First-principles data

Q: What does the Bethe-Salpeter equation (on r2SCAN's bands) give for Na<sub>2</sub>TlTaSe<sub>4</sub> in I-42m, No. 121?
A: The S<sub>1</sub> exciton binding energy (BSE) is 0.232 eV, the energy separation from S<sub>1</sub> to the first bright excitonic state is 0.000 meV, the total oscillator strength f<sub>tot</sub> of the first bright exciton is 0.56 per nm³ and the polarization-maximized oscillator strength of the lowest bright excitonic transition is 1.7 per nm³.

Q: What does the Bethe-Salpeter equation (on r2SCAN's bands) give for Sc(SO<sub>4</sub>)Cl in Pnma, No. 62?
A: The S<sub>1</sub> exciton binding energy (BSE) is 1.605 eV, the energy separation from S<sub>1</sub> to the first bright excitonic state is 224 meV, the splitting between the lowest singlet and the first non-dark singlet is 224 meV and the E(S<sub>1</sub>) − E(T<sub>1</sub>) is 49.9 meV.

Task: estimate the the Bethe-Salpeter equation (on r2SCAN's bands) result for Cs<sub>2</sub>Rb<sub>2</sub>MoO<sub>5</sub> in C2, No. 5 (gap: HSE06).
Answer: S<sub>1</sub> exciton binding energy (BSE) 2.249 eV, energy separation from S<sub>1</sub> to the first bright excitonic state 450 meV, total oscillator strength f<sub>tot</sub> of the first bright exciton 0.12 per nm³, polarization-maximized oscillator strength of the lowest bright excitonic transition 0.4 per nm³ and E(S<sub>1</sub>) − E(T<sub>1</sub>) 391.8 meV

Q: What does the Bethe-Salpeter equation (on r2SCAN's bands) give for CsSnVO4 in P3m1 (gap: G0W0)?
A: The S<sub>1</sub> exciton binding energy (BSE) is 1.509 eV, the energy separation from S<sub>1</sub> to the first bright excitonic state is 35 meV, the splitting between the lowest singlet and the first non-dark singlet is 35 meV, the total oscillator strength f<sub>tot</sub> of the first bright exciton is 0.25 per nm³, the polarization-maximized oscillator strength of the lowest bright excitonic transition is 0.4 per nm³ and the E(S<sub>1</sub>) − E(T<sub>1</sub>) is 434.4 meV.

Task: estimate the the Bethe-Salpeter equation (on r2SCAN's bands) result for Na<sub>2</sub>(NO<sub>3</sub>)(OH) in Cm, No. 8.
Answer: S<sub>1</sub> exciton binding energy (BSE) 3.924 eV, energy separation from S<sub>1</sub> to the first bright excitonic state 2177 meV, total oscillator strength f<sub>tot</sub> of the first bright exciton 0.62 per nm³ and E(S<sub>1</sub>) − E(T<sub>1</sub>) 420.5 meV

Q: What does the Bethe-Salpeter equation (on r2SCAN's bands) give for LiNbO3-type LiTaO<sub>3</sub>?
A: The S<sub>1</sub> exciton binding energy (BSE) is 0.718 eV, the energy separation from S<sub>1</sub> to the first bright excitonic state is 179 meV, the splitting between the lowest singlet and the first non-dark singlet is 45 meV, the total oscillator strength f<sub>tot</sub> of the first bright exciton is 1.28 per nm³, the polarization-maximized oscillator strength of the lowest bright excitonic transition is 1.9 per nm³ and the E(S<sub>1</sub>) − E(T<sub>1</sub>) is 170.6 meV.

Task: estimate the the Bethe-Salpeter equation (on r2SCAN's bands) result for K<sub>2</sub>Si<sub>2</sub>O<sub>5</sub> in C2/c, No. 15 (gap: G0W0).
Answer: S<sub>1</sub> exciton binding energy (BSE) 1.132 eV, energy separation from S<sub>1</sub> to the first bright excitonic state 0.000 meV, splitting between the lowest singlet and the first non-dark singlet 0.000 meV, total oscillator strength f<sub>tot</sub> of the first bright exciton 0.39 per nm³, polarization-maximized oscillator strength of the lowest bright excitonic transition 1.2 per nm³ and E(S<sub>1</sub>) − E(T<sub>1</sub>) 163.8 meV

Task: estimate the the Bethe-Salpeter equation (on r2SCAN's bands) result for K<sub>2</sub>CeBr<sub>6</sub> in P-31m, No. 162.
Answer: S<sub>1</sub> exciton binding energy (BSE) 1.949 eV, energy separation from S<sub>1</sub> to the first bright excitonic state 406 meV, total oscillator strength f<sub>tot</sub> of the first bright exciton 0.12 per nm³, polarization-maximized oscillator strength of the lowest bright excitonic transition 0.4 per nm³ and E(S<sub>1</sub>) − E(T<sub>1</sub>) 2.4 meV

Task: estimate the the Bethe-Salpeter equation (on r2SCAN's bands) result for Cs2LiAgBr4 in P-4m2.
Answer: S<sub>1</sub> exciton binding energy (BSE) 1.024 eV, energy separation from S<sub>1</sub> to the first bright excitonic state 0.000 meV, total oscillator strength f<sub>tot</sub> of the first bright exciton 1.13 per nm³ and E(S<sub>1</sub>) − E(T<sub>1</sub>) 228.4 meV

Q: What does the Bethe-Salpeter equation (on r2SCAN's bands) give for NH<sub>4</sub>IBr<sub>2</sub> in P-42m, No. 111?
A: The S<sub>1</sub> exciton binding energy (BSE) is 1.028 eV and the E(S<sub>1</sub>) − E(T<sub>1</sub>) is 535.4 meV.

Task: estimate the the Bethe-Salpeter equation (on r2SCAN's bands) result for Cs<sub>2</sub>Ge<sub>2</sub>O<sub>5</sub> in Cc, No. 9 (gap: G0W0).
Answer: S<sub>1</sub> exciton binding energy (BSE) 0.920 eV

Task: estimate the the Bethe-Salpeter equation (on r2SCAN's bands) result for H3SI in R3m.
Answer: S<sub>1</sub> exciton binding energy (BSE) 0.576 eV, energy separation from S<sub>1</sub> to the first bright excitonic state 0.000 meV, total oscillator strength f<sub>tot</sub> of the first bright exciton 25.65 per nm³, polarization-maximized oscillator strength of the lowest bright excitonic transition 38.5 per nm³ and E(S<sub>1</sub>) − E(T<sub>1</sub>) 298.7 meV

Q: What does the Bethe-Salpeter equation (on r2SCAN's bands) give for Cs2MgSnCl6 in Fm-3m?
A: The S<sub>1</sub> exciton binding energy (BSE) is 0.618 eV, the energy separation from S<sub>1</sub> to the first bright excitonic state is 0.000 meV, the total oscillator strength f<sub>tot</sub> of the first bright exciton is 4.29 per nm³ and the E(S<sub>1</sub>) − E(T<sub>1</sub>) is 962.8 meV.

Q: What does the Bethe-Salpeter equation (on r2SCAN's bands) give for Cs3As5O9 in P31m?
A: The S<sub>1</sub> exciton binding energy (BSE) is 1.038 eV, the energy separation from S<sub>1</sub> to the first bright excitonic state is 43 meV, the splitting between the lowest singlet and the first non-dark singlet is 43 meV, the total oscillator strength f<sub>tot</sub> of the first bright exciton is 2.47 per nm³, the polarization-maximized oscillator strength of the lowest bright excitonic transition is 3.7 per nm³ and the E(S<sub>1</sub>) − E(T<sub>1</sub>) is 664.5 meV.

Task: estimate the the Bethe-Salpeter equation (on r2SCAN's bands) result for Tl<sub>2</sub>BiF<sub>5</sub> in Amm2, No. 38.
Answer: S<sub>1</sub> exciton binding energy (BSE) 0.680 eV, energy separation from S<sub>1</sub> to the first bright excitonic state 156 meV, total oscillator strength f<sub>tot</sub> of the first bright exciton 3.47 per nm³, polarization-maximized oscillator strength of the lowest bright excitonic transition 10.4 per nm³ and E(S<sub>1</sub>) − E(T<sub>1</sub>) 473.9 meV

Task: estimate the the Bethe-Salpeter equation (on r2SCAN's bands) result for Ti<sub>2</sub>O<sub>3</sub>(OH)<sub>2</sub>·2H<sub>2</sub>O in C2/m, No. 12.
Answer: S<sub>1</sub> exciton binding energy (BSE) 1.269 eV, energy separation from S<sub>1</sub> to the first bright excitonic state 191 meV, splitting between the lowest singlet and the first non-dark singlet 0.000 meV, total oscillator strength f<sub>tot</sub> of the first bright exciton 3.10 per nm³, polarization-maximized oscillator strength of the lowest bright excitonic transition 9.3 per nm³ and E(S<sub>1</sub>) − E(T<sub>1</sub>) 28.0 meV